According to GGA-PBEsol, ordered TiTa₀.₅Nb₀.₅Ru₂ [P4/mmm] (1 + 1 superlattice) has a ΔE_f of -0.51 eV/atom.

At the revTPSS level, ordered Hf₀.₂₅Zr₀.₂₅Ti₀.₅Si₀.₅Ge₀.₅ [Pm] (1 + 1 superlattice) (remark: doubtful: it includes the strain energy of another functional's geometry) shows a ΔE_f of -0.88 eV/atom.

At the WC level, a sheet of SnBiSbTe4 (remark: doubtful: it includes the strain energy of another functional's geometry) shows a ΔE_f of -0.17 eV/atom.

At the GGA-PBEsol level, ordered Ti₂Al₀.₅In₀.₅N [P6̄m2] (1 + 1 superlattice) shows a ΔE_f of -1.26 eV/atom.

At the GGA-PBEsol level, AlBNAs [P3m1] shows a ΔE_f of -0.60 eV/atom.

According to r²SCAN+D3(BJ), In₃Ga₃P₂As₂Sb₂ [Pmn2₁] (2 + 2 superlattice) (remark: doubtful: it includes the strain energy of another functional's geometry) has a ΔE_f of -0.29 eV/atom.

At the PET-MAD-S 1.6 (machine-learned potential) level, PtCd₂Zn [Pmm2] shows a ΔE_f of -0.22 eV/atom.

At the GGA-PBE level, MgVAsP [P6̄m2] (2 + 2 superlattice) shows a ΔE_f of -0.43 eV/atom.